Computed values

## isolated neutral Br–Kr atom pair, lowest electronic state found, relative to the separated-atom limit
scalar-relativistic LDA results
remark: not checked against measurements
E_int at R = 1.3 Å: 51.41 eV
E_int at R = 1.4 Å: 35.14 eV
E_int at R = 1.5 Å: 24.41 eV
E_int at R = 1.6 Å: 17.27 eV
E_int at R = 1.8 Å: 8.235 eV
E_int at R = 2 Å: 3.662 eV

## an isolated pair of neutral V and Au atoms, lowest electronic state found, relative to the separate atoms
scalar-relativistic ωB97M-V results
remark: not checked against measurements
E_int at R = 2.2 Å: -1.670 eV

## isolated neutral Be–Na atom pair, lowest electronic state found, relative to the separated-atom limit
scalar-relativistic ωB97M-V results
remark: not checked against measurements
E_int at R = 0.25 Å: 709.1 eV
E_int at R = 0.3 Å: 498.7 eV
E_int at R = 0.35 Å: 372.5 eV
E_int at R = 0.4 Å: 281.3 eV
E_int at R = 0.45 Å: 211.6 eV
E_int at R = 0.5 Å: 159.4 eV

## an isolated pair of neutral Mg and P atoms, lowest electronic state found, relative to the separate atoms
scalar-relativistic Hartree-Fock results
remark: not checked against measurements
E_int at R = 0.4 Å: 877.7 eV
E_int at R = 0.45 Å: 678.6 eV
E_int at R = 0.5 Å: 527.4 eV
E_int at R = 0.6 Å: 298.0 eV
E_int at R = 0.7 Å: 175.7 eV
E_int at R = 0.8 Å: 109.6 eV

## an isolated pair of neutral Mg and Se atoms, lowest electronic state found, relative to the separate atoms
scalar-relativistic CCSD(T) results
remark: not checked against measurements
E_int at R = 1.8 Å: 0.738 eV
E_int at R = 2 Å: -1.160 eV
E_int at R = 2.2 Å: -1.726 eV

## an isolated pair of neutral Fe and Y atoms, lowest electronic state found, relative to the separate atoms
scalar-relativistic MP2 results
remark: not checked against measurements
E_int at R = 1.1 Å: 55.21 eV
E_int at R = 1.6 Å: 1.009 eV

## isolated neutral Ar–Co atom pair, lowest electronic state found, relative to the separated-atom limit
scalar-relativistic CCSD(T) results
remark: not checked against measurements
E_int at R = 2.8 Å: 0.317 eV

## an isolated pair of neutral Be and Hg atoms, lowest electronic state found, relative to the separate atoms
scalar-relativistic CCSD(T) results
remark: not checked against measurements
E_int at R = 1.1 Å: 32.08 eV
E_int at R = 1.2 Å: 21.66 eV
E_int at R = 1.3 Å: 14.83 eV
E_int at R = 1.4 Å: 10.23 eV
E_int at R = 1.5 Å: 7.078 eV
E_int at R = 1.6 Å: 4.896 eV

## isolated neutral Xe–Bi atom pair, lowest electronic state found, relative to the separated-atom limit
scalar-relativistic Hartree-Fock results
remark: not checked against measurements; lacks spin-orbit coupling, which matters here
E_int at R = 3.25 Å: 0.735 eV
E_int at R = 3.5 Å: 0.398 eV
E_int at R = 3.75 Å: 0.214 eV
E_int at R = 4 Å: 0.114 eV

## isolated neutral K–Ta atom pair, lowest electronic state found, relative to the separated-atom limit
scalar-relativistic MP2 results
remark: not checked against measurements
E_int at R = 0.45 Å: 2568.3 eV
E_int at R = 0.5 Å: 1835.9 eV
E_int at R = 0.6 Å: 1008.7 eV
E_int at R = 0.7 Å: 594.3 eV
E_int at R = 0.8 Å: 359.3 eV
E_int at R = 0.9 Å: 222.0 eV

## isolated neutral Ga–Cd atom pair, lowest electronic state found, relative to the separated-atom limit
scalar-relativistic ωB97M-V results
remark: not checked against measurements
E_int at R = 0.3 Å: 9216.6 eV
E_int at R = 0.35 Å: 6167.2 eV
E_int at R = 0.4 Å: 4318.1 eV
E_int at R = 0.45 Å: 3106.4 eV
E_int at R = 0.5 Å: 2211.9 eV
E_int at R = 0.6 Å: 1183.0 eV

## isolated neutral B–Ca atom pair, lowest electronic state found, relative to the separated-atom limit
scalar-relativistic Hartree-Fock results
remark: not checked against measurements
E_int at R = 1.4 Å: 8.326 eV
E_int at R = 1.5 Å: 6.164 eV
E_int at R = 1.6 Å: 4.394 eV
E_int at R = 1.8 Å: 1.904 eV
E_int at R = 2 Å: 0.440 eV
E_int at R = 2.2 Å: -0.258 eV

## isolated neutral Ne–Al atom pair, lowest electronic state found, relative to the separated-atom limit
scalar-relativistic MP2 results
remark: not checked against measurements
E_int at R = 0.9 Å: 51.99 eV
E_int at R = 1 Å: 31.01 eV
E_int at R = 1.1 Å: 18.87 eV
E_int at R = 1.2 Å: 11.78 eV
E_int at R = 1.3 Å: 7.601 eV
E_int at R = 1.4 Å: 5.085 eV

## isolated neutral He–Os atom pair, lowest electronic state found, relative to the separated-atom limit
scalar-relativistic PBE0 results
remark: not checked against measurements; lacks spin-orbit coupling, which matters here
E_int at R = 2 Å: 0.648 eV
E_int at R = 2.2 Å: 0.418 eV
E_int at R = 2.4 Å: 0.266 eV
E_int at R = 2.6 Å: 0.166 eV
E_int at R = 2.8 Å: 0.099 eV
E_int at R = 3 Å: 0.056 eV

## isolated neutral O–Tc atom pair, lowest electronic state found, relative to the separated-atom limit
scalar-relativistic Hartree-Fock results
remark: not checked against measurements
E_int at R = 0.45 Å: 943.1 eV
E_int at R = 0.5 Å: 701.4 eV
E_int at R = 0.6 Å: 390.2 eV
E_int at R = 0.7 Å: 212.9 eV
E_int at R = 0.8 Å: 116.9 eV
E_int at R = 0.9 Å: 65.12 eV

## an isolated pair of neutral Cs and Lu atoms, lowest electronic state found, relative to the separate atoms
scalar-relativistic Hartree-Fock results
remark: not checked against measurements
E_int at R = 0.9 Å: 478.2 eV
E_int at R = 1 Å: 313.1 eV
E_int at R = 1.1 Å: 210.2 eV
E_int at R = 1.2 Å: 144.3 eV
E_int at R = 1.3 Å: 100.6 eV
E_int at R = 1.4 Å: 70.92 eV